DFT results

At the HSE06 hybrid DFT level, the carbon-carbon pair (C$_{i}$–C$_{i}$) in Si (charge -1, spin 1/2, about Cs symmetry, nucleus: Si with 2 C at 1.78 to 1.86 Å and 3 Si at 2.32 to 2.48 Å, 1.86 Å from the atom with the most spin, mean of 2 alike) (remark: the isotropic part lacks core polarization) shows a ²⁹Si A-tensor principal component of least magnitude of 27.8 MHz, a median-magnitude eigenvalue of A(²⁹Si) of 30.3 MHz and a ²⁹Si principal hyperfine coupling constant of largest magnitude of 30.5 MHz.
At the HSE06 hybrid DFT level, the magnesium-vacancy pair (Mg$_{Si}$–V$_{N}$) in beta-Si$_{3}$N$_{4}$ (charge 0, spin 1/2, on the N site with 3 Si at a mean 1.73 Å, about Cs symmetry, nucleus: Si with 3 N at 1.69 Å, 3.42 Å from the atom with the most spin) (remark: this charge is never the stable one; the isotropic part lacks core polarization) shows a ²⁹Si A-tensor principal component of least magnitude of -108 MHz, a median-magnitude eigenvalue of A(²⁹Si) of -108 MHz and a ²⁹Si principal hyperfine coupling constant of largest magnitude of -164 MHz.